First-principles data

At the RPBE level, filled skutterudite LaFe4P12 (+1% (001) biaxial strain) (remark: doubtful) shows a density of states within about 0.4 eV of the Fermi level of 0.298 states/eV per atom.